Simulation summary

Crystal	Symmetry	Theory	Remark	Highest Γ-point phonon frequency [cm^-1]
PbPtMgLi	F-43m	DFT (PBEsol)	without LO-TO splitting	310
CoHfGe<sub>2</sub>	P4/nmm	DFT (PBEsol)	without LO-TO splitting	310